Fm-3m LiBr(100) on Pnma La2TiO5(100)
functional: r²SCAN+rVV10
work of separation: 0.99 J/m²
closest atomic contact across the interface: 1.81 Å
interfacial dipole shift: 0.68 eV

tetragonal Sr3SiO5(101)/cubic HfO2(111) interface
functional: r²SCAN+rVV10 with HSE06 band edges
valence band lineup (Sr3SiO5 measured from HfO2): 0.47 eV
conduction band lineup (Sr3SiO5 measured from HfO2): 0.65 eV

orthorhombic Sb2S3(100) covered by trigonal Sb2Te(0001)
functional: r²SCAN+rVV10
remark: this method failed a lab check: work of separation
work of separation: 0.26 J/m²

ErSi on InP(001)
functional: r²SCAN with HSE06 band edges
remark: this method failed a lab check: a barrier's change between two contacts on one III–V crystal; this method failed a lab check: a barrier's change between two nitrides or other such compounds on Si or Ge; 4f levels left out
n-type SBH: 0.16 eV
p-type SBH: 1.18 eV

Ti/AlGaN2(10-10)
functional: r²SCAN with HSE06 band edges
remark: this method failed its lab check
n-type SBH: 1.90 eV
p-type SBH: 2.28 eV

interface of Al0.25Ga0.75As0.625Sb0.375 with In0.3125Al0.6875As0.8125Sb0.1875 on InP(001)
functional: HSE06 + spin-orbit coupling
conduction band lineup (In0.3125Al0.6875As0.8125Sb0.1875 measured from Al0.25Ga0.75As0.625Sb0.375): 0.168 eV
valence band lineup (Al0.25Ga0.75As0.625Sb0.375 measured from In0.3125Al0.6875As0.8125Sb0.1875): 0.347 eV
calculated band gap Eg of Al0.25Ga0.75As0.625Sb0.375: 0.985 eV
calculated band gap Eg of In0.3125Al0.6875As0.8125Sb0.1875: 1.501 eV

SiO2(amorphous)/HfO2(largely crystalline) with a layer of 75% Ce–25% Nb mixed oxide
functional: DFT (r2SCAN)
remark: a learned potential made the glass
threshold voltage shift: -0.548 V
increase in stack thickness: 3.092 Å
formation energy per cation from the crystalline oxide: 0.404 eV

TaN(10-11) (P-6m2) on tetragonal BaO2(001)
functional: r²SCAN+rVV10 with HSE06 band edges
remark: this method failed a lab check: a barrier's change between two metals on one substrate
n-type SBH: 2.25 eV
p-type SBH: 1.61 eV

vertical BiOI/W0.5Mo0.5Se2 heterostructure of monolayers
functional: r²SCAN+rVV10 with HSE06 band edges
conduction band lineup (BiOI measured from W0.5Mo0.5Se2): -1.117 eV

monolayer SnO on Bi(0001)
functional: r²SCAN+rVV10
unrelaxed work of separation W_sep: 0.319 J/m²
height of the monolayer above the substrate surface: 2.955 Å
contact work function: 4.128 eV
sheet-induced vacuum level shift: -0.161 eV

Cr(110)/Ti-terminated Ti5Si3(10−11) stack
functional: r²SCAN+rVV10
work of separation: 3.62 J/m²
work of adhesion (limited to the metal's work of cohesion): 3.62 J/m²
contact angle (CA): 81 °
interfacial spacing d: 1.87 Å

ZrSi(001)/Si(111) interface with B substituted for Si, 1.95×10¹⁴ per cm²
functional: hybrid DFT (HSE06)
remark: a nearly equal site gives another shift; a lone dopant may differ; an idealized interface; the same calculation in r2SCAN failed its lab check
n-type Schottky barrier height: 0.87 eV
Schottky barrier height to p-type material, φBp: 0.28 eV

P-6m2 MoC(11-20) on R32 Ga7Te10(01-12)
functional: r²SCAN+rVV10 with HSE06 band edges
remark: this method failed a lab check: a barrier's change between two metals on one substrate
n-type SBH: 0.76 eV
p-type SBH: 0.73 eV

monoclinic NbSe3(001) on cubic ZnAl2S4(110)
functional: r²SCAN+rVV10 with HSE06 band edges
remark: this method failed a lab check: a barrier's change between two metals on one substrate
n-type SBH: 0.81 eV
p-type SBH: 2.60 eV

hexagonal CdSe(0001)A covered by trigonal Ti2O(0001)
functional: r²SCAN+rVV10
closest atomic contact across the interface: 2.51 Å
interfacial dipole shift: 0.92 eV

orthorhombic BaBr2(100) covered by orthorhombic CaSO4(010)
functional: r²SCAN+rVV10
work of separation: 0.54 J/m²
closest atomic contact across the interface: 2.78 Å
interfacial dipole shift: -0.70 eV

tetragonal NbO2(100) covered by tetragonal HfSiO4(100)
functional: r²SCAN+rVV10
work of separation: 1.16 J/m²
closest atomic contact across the interface: 2.08 Å
interfacial dipole shift: 0.56 eV

ZrN/H-terminated diamond(100)
functional: r²SCAN with HSE06 band edges
remark: this method failed its lab check
n-type SBH: 2.92 eV
p-type SBH: 2.38 eV

Bi in place of Ge or Si at the interface of PtSi(110) on Si0.5Ge0.5(111), 0.63×10¹⁴ per cm²
functional: DFT (r2SCAN)
remark: the reference site may not be converged; an idealized interface; this method failed its lab check
ΔE_seg (Si0.5Ge0.5 bulk → interface): -0.89 eV
ΔE_seg (PtSi bulk → interface): -2.11 eV

Al0.3125Ga0.6875P0.6875Sb0.3125/Hg0.4375Zn0.5625S0.4375Se0.5625 on GaAs0.6875Sb0.3125(110)
functional: HSE06 + spin-orbit coupling
valence band lineup (Al0.3125Ga0.6875P0.6875Sb0.3125 measured from Hg0.4375Zn0.5625S0.4375Se0.5625): 0.861 eV
calculated band gap Eg of Al0.3125Ga0.6875P0.6875Sb0.3125: 1.322 eV
calculated band gap Eg of Hg0.4375Zn0.5625S0.4375Se0.5625: 1.242 eV

Sr0.5Pb0.5HfO3/PbSnO3 on PbSnO3(001)
functional: a dielectric-dependent hybrid + spin-orbit coupling
remark: this method failed a lab check: barrier for electrons
conduction band lineup (PbSnO3 measured from Sr0.5Pb0.5HfO3): -1.465 eV

interface of β-Ga2O3 with β-AlGa0.75In0.25O3 on β-AlGaO3(−201)
functional: a dielectric-dependent hybrid + spin-orbit coupling
conduction band lineup (β-AlGa0.75In0.25O3 measured from β-Ga2O3): 0.581 eV
calculated band gap Eg of β-Ga2O3: 5.244 eV
calculated band gap Eg of β-AlGa0.75In0.25O3: 5.849 eV

hexagonal TaSi2(0001) on trigonal CaMg2Sb2(0001)
functional: r²SCAN+rVV10 with HSE06 band edges
remark: this method failed a lab check: a barrier's change between two metals on one substrate
n-type SBH: 0.56 eV
p-type SBH: 0.61 eV

P42/nmc ZrO2(100) on R-3 ZnSnF6(01-12)
functional: r²SCAN+rVV10 with HSE06 band edges
valence band lineup (ZrO2 measured from ZnSnF6): 4.68 eV
conduction band lineup (ZrO2 measured from ZnSnF6): 4.05 eV

Mo3S4/3C-SiC(100)
functional: DFT (r2SCAN)
specific interfacial energy: 1.30 J/m²

crystalline Mo3TiC4/a-Al2O3
functional: r²SCAN with HSE06 band edges
remark: a learned potential made the glass; doubtful
p-type SBH: 3.895 eV

tetragonal CdSnAs2(110) covered by cubic CdSe(110)
functional: r²SCAN+rVV10
work of separation: 1.08 J/m²
minimum atom–atom separation across the interface: 2.58 Å
potential step due to the interface dipole: 0.20 eV

In0.9375Ga0.0625As/Al0.75Ga0.25Sb on In0.9375Ga0.0625As(110)
functional: HSE06 + spin-orbit coupling
conduction band lineup (Al0.75Ga0.25Sb measured from In0.9375Ga0.0625As): 1.294 eV
valence band lineup (In0.9375Ga0.0625As measured from Al0.75Ga0.25Sb): -0.396 eV
calculated band gap Eg of In0.9375Ga0.0625As: 0.316 eV
calculated band gap Eg of Al0.75Ga0.25Sb: 1.215 eV

RuAl(110)/B-terminated Mo2B(001) stack
functional: r²SCAN+rVV10
work of separation: 4.36 J/m²
work of adhesion (limited to the metal's work of cohesion): 4.36 J/m²
contact angle (CA): 52 °
interfacial spacing d: 1.58 Å

interface of Ge with ZnTe0.0625Se0.9375 on Ge(110)
functional: HSE06 + spin-orbit coupling
valence band lineup (Ge measured from ZnTe0.0625Se0.9375): 1.395 eV
calculated band gap Eg of Ge: 0.716 eV
calculated band gap Eg of ZnTe0.0625Se0.9375: 2.186 eV

Y3Si5/Si(100), with Zn segregation
functional: r²SCAN with HSE06 band edges
remark: this method failed its lab check
n-type SBH: 0.24 eV
p-type SBH: 0.88 eV

Cd(0001)/Sc2O3(110) stack
functional: r²SCAN+rVV10 with HSE06 band edges
n-type SBH: 2.31 eV